Simulation summary

| Crystal | Case | Functional | Remark | E_vac − E_CBM [eV] |
|---|---|---|---|---|
| LaLuGeI₂ | 2D form | HSE03 | doubtful | 4.16 |
| GeBiSbSe₄ | 2D form | PBE | doubtful | 5.47 |
| Ge₂SSe | 2D form | LDA | - | 3.54 |
| ZrS2 | sheet, +4.8% uniaxial strain in its plane, at right angles to a shortest lattice vector | HSE06@PBE | - | 4.76 |
| Sb₂SeTe₂ | 2D form, isotropic in-plane strain of +3% | r2SCAN | doubtful | 4.99 |
| LiAlCl4 | sheet, on the lattice of LiGaCl4 | PBEsol | - | 3.28 |
| PbTe (lead telluride) | 2D form | HSE06 | - | 3.12 |
| SnGe₅S₃Se₃ | 2D form | PBE+SOC | doubtful: the k-points may have missed a band edge, or a crossing of bands | 3.29 |
| ScBCO | 2D form | PBE | doubtful | 4.36 |
| GaSe | sheet | HSE06@PBE | - | 3.36 |
| InGaSSe | 2D form | PBE | doubtful | 4.65 |
| GeSe (germanium selenide) | 2D form | PBE+SOC | - | 3.39 |
| Mo₃S₄Se₂ | 2D form | MS2 | doubtful | 3.87 |
| Hf₂Zr₃S₁₀ | 2D form, isotropic in-plane strain of +2.4% | HSE06@PBE | - | 4.65 |
| Sb2Te3 | sheet, -1.6% uniaxial strain along a shortest lattice vector | PBE | - | 4.28 |
| InGaS₂ | 2D form | r2SCAN | doubtful | 4.42 |